Simulation summary

Calculations on the reaction AlH3(N(CH3)3)* → AlH3* + N(CH3)3* on Al/Ni-terminated NiAl(110) precovered with 8.5 CO per nm² (slab area 0.94 × 10⁻¹⁴ cm² per cell) with r2SCAN+rVV10//rev-vdW-DF2 (remark: the same calculation in rev-vdW-DF2 missed its lab check on clean surfaces' barriers; only an estimate, as no saddle converged) yield a reaction barrier measured from the adsorbed reactant of 1.45 eV and an energy of the activated complex relative to the reactant in the gas phase of 0.39 eV.
With rev-vdW-DF2, we obtain for the surface reaction AlH(CH₃)₂F_ads → Al(CH₃)₂F_ads + H_ads on IrAl(110), Al/Ir termination (remark: this method missed its lab check; a bond is so stretched that an adsorbate may be little more than its pieces) a reaction barrier measured from the adsorbed reactant of 0.14 eV.
With optB88-vdW//rev-vdW-DF2, we obtain for dissociation of adsorbed SiH₃Cl into adsorbed SiH₂Cl and an adsorbed H atom on Si-terminated MnP-type RhSi(011) (axes b < a < c) (remark: the same calculation in rev-vdW-DF2 missed its lab check) a reaction barrier measured from the adsorbed reactant of 0.13 eV and an energy of the activated complex relative to the reactant in the gas phase of -0.42 eV.
Calculations on the reaction AlCpI2* → AlI2* + (Cp)* on Al-terminated Al3Ti(110) with optB88-vdW//rev-vdW-DF2 (remark: the same calculation in rev-vdW-DF2 missed its lab check) yield a reaction barrier measured from the adsorbed reactant of 0.44 eV and an energy of the activated complex relative to the reactant in the gas phase of -1.97 eV.
Calculations on SiCH₃(ads) → CH₃(ads) + Si(ads) on the Ru(0001) surface with r2SCAN+rVV10//rev-vdW-DF2 (remark: the same calculation in rev-vdW-DF2 missed its lab check) yield a reaction barrier measured from the adsorbed reactant of 1.14 eV.
With optB88-vdW//rev-vdW-DF2, we obtain for the reaction CO* → C* + O* on Si-terminated C49-TiSi2(021) (axes a < c < b) (remark: the same calculation in rev-vdW-DF2 missed its lab check) a reaction barrier measured from the adsorbed reactant of 0.80 eV and an energy of the activated complex relative to the reactant in the gas phase of -0.29 eV.
Calculations on scission of surface-bound CHCHCH into surface-bound C₂H₂ and CH on the Al/Co termination of CoAl(110) with r2SCAN+rVV10//rev-vdW-DF2 (remark: the same calculation in rev-vdW-DF2 missed its lab check; the slab's lower magnetic state isn't used) yield a reaction barrier measured from the adsorbed reactant of 0.29 eV.
Calculations on the reaction cyclo[C(CH)CCHCHCH]* → CHCCHCHCHC* on Pt(111) with RPBE//rev-vdW-DF2 yield a reaction barrier measured from the adsorbed reactant of 0.97 eV.
With optB88-vdW//rev-vdW-DF2, we obtain for the splitting of surface-bound AlH(Me-amd) into AlH and Me-amd adsorbates on the (111) face of rhodium (Me-amd: N,N'-dimethylacetamidinate) (remark: the same calculation in rev-vdW-DF2 missed its lab check; DFT didn't follow the whole path) a reaction barrier measured from the adsorbed reactant of 0.77 eV.
Calculations on decomposition of adsorbed CHCHO to adsorbed HCO and adsorbed CH on the Co(0001) surface with RPBE//rev-vdW-DF2 yield a reaction barrier measured from the adsorbed reactant of 0.73 eV.
With r2SCAN+rVV10//rev-vdW-DF2, we obtain for the reaction C2H4* → 2 CH2* on Sc/Si-terminated ScSi(010) (axes c < a < b) (remark: the same calculation in rev-vdW-DF2 missed its lab check; the program warned about an electronic state) a reaction barrier measured from the adsorbed reactant of 2.06 eV and an energy of the activated complex relative to the reactant in the gas phase of 1.04 eV.
With r2SCAN+rVV10//rev-vdW-DF2, we obtain for the reaction Mo((CH3)3CN)2(N(CH3)2)2* → Mo((CH3)3CN)2(CH3NCH2)(N(CH3)2)* + H* on Mo(321) (remark: the same calculation in rev-vdW-DF2 missed its lab check; only an estimate, as no saddle converged; further bonds break past the saddle) a reaction barrier measured from the adsorbed reactant of 0.43 eV and an energy of the activated complex relative to the reactant in the gas phase of -4.88 eV.
Calculations on *CH₃C(CH₃)N → *CH₃C(CH₂)N + *H on TaSi₂(10-12) (Si-terminated) with RPBE//rev-vdW-DF2 yield a reaction barrier measured from the adsorbed reactant of 1.51 eV.
With optB88-vdW//rev-vdW-DF2, we obtain for the surface reaction CH* → C* + H* over the Al-terminated (110) plane of Al₃Ta (remark: the same calculation in rev-vdW-DF2 missed its lab check) a reaction barrier measured from the adsorbed reactant of 1.85 eV.
Calculations on the surface reaction CH₂C(C)CH₂(ads) → CH₂CCH₂(ads) + C(ads) on Mo/N-terminated β-Mo₂N(001) with r2SCAN+rVV10//rev-vdW-DF2 (remark: the same calculation in rev-vdW-DF2 missed its lab check) yield a reaction barrier measured from the adsorbed reactant of 2.08 eV.
Calculations on the surface reaction SiClF_ads → SiF_ads + Cl_ads on CoSi(100), Co/Si termination with rev-vdW-DF2 (remark: this method missed its lab check; the saddle has no imaginary mode on a rigid slab) yield a reaction barrier measured from the adsorbed reactant of 0.36 eV.
Calculations on the decomposition of surface-bound CHCHCH to surface-bound C₂H₂ and CH on silicon-terminated tetragonal MoSi₂(112) with optB88-vdW//rev-vdW-DF2 (remark: the same calculation in rev-vdW-DF2 missed its lab check; the surface itself rearranges) yield a reaction barrier measured from the adsorbed reactant of 1.17 eV.
Calculations on decomposition of adsorbed Ir(C₂H₄)Cl₂ to adsorbed IrCl₂ and adsorbed C₂H₄ on the Ir(111) surface with rev-vdW-DF2 (remark: this method missed its lab check) yield a reaction barrier measured from the adsorbed reactant of 0.44 eV.
Calculations on the reaction CN* → C* + N* on Ni/Si-terminated NiSi(010) (axes b < a < c) with optB88-vdW//rev-vdW-DF2 (remark: the same calculation in rev-vdW-DF2 missed its lab check) yield a reaction barrier measured from the adsorbed reactant of 1.80 eV.
Calculations on the reaction CH2N* → CH2* + N* on Si-terminated ZrSi2(021) (axes c < a < b) with r2SCAN+rVV10//rev-vdW-DF2 (remark: the same calculation in rev-vdW-DF2 missed its lab check) yield a reaction barrier measured from the adsorbed reactant of 0.83 eV.
Calculations on hydrogen atom transfer from adsorbed cyclo[CH₂CH₂CHCHCH] to the Hf/N-terminated HfN(100) surface to leave adsorbed cyclopentadiene with rev-vdW-DF2 (remark: this method missed its lab check; the program warned about an electronic state) yield a reaction barrier measured from the adsorbed reactant of 1.14 eV.
With rev-vdW-DF2, we obtain for the reaction Ta(CH3O)3N* → Ta(CH3O)3* + N* on N-terminated ε-TaN(10-11) (remark: this method missed its lab check; the saddle is mainly another motion than the bond's breaking) a reaction barrier measured from the adsorbed reactant of 1.88 eV.
Calculations on Si₃H₈* → SiH₃SiH₂* + SiH₃* over the Si-terminated (011) facet of IrSi (b < a < c) with RPBE//rev-vdW-DF2 (remark: it probably has a faster way to split; only an estimate, as no saddle converged; the reactant is unbound in this method, so this means little) yield a reaction barrier measured from the adsorbed reactant of 0.28 eV.
With r2SCAN+rVV10//rev-vdW-DF2, we obtain for SiN(CH₃)₂* dissociation to N(CH₃)₂* + Si* at the Si-terminated NbSi₂(10-12) surface (remark: the same calculation in rev-vdW-DF2 missed its lab check; a lower path, on which other bonds change too, may exist) a reaction barrier measured from the adsorbed reactant of 0.96 eV.